Computed values

When FeRh3Al2 (P4/mmm) (+1.5% uniaxial strain along [100]) is calculated with r2SCAN, the V/N is 13.3 A^3/atom.
When Au2In3Sb (P-4m2) is calculated with HSE06, the V/N is 24.6 A^3/atom.